When a sheet of monoclinic ordered W₀.₅Mo₀.₅O₂ (Cm) (layer count 2) is calculated with PBE, the electron affinity (EA) is 5.5 eV. When the (11-20) surface of SiGe (P3m1) (3.9 Å film, hydrogen-capped) is calculated with PBEsol, the z_max − z_min of the non-H nuclei in the slab is 1.991 angstrom and the smallest separation between two non-hydrogen atoms is 2.343 angstrom. We ran PBEsol on Al2CS (R3m) and found that its electron effective mass is 0.32 m_e. When Zn replacing Tl (site 5 of 5) in trigonal Li₆CdTl₅ (P3m1) (on 1 of 15 sublattice sites) is calculated with PBE, the DOS within ~0.4 eV of EF is 0.352 states/eV per atom.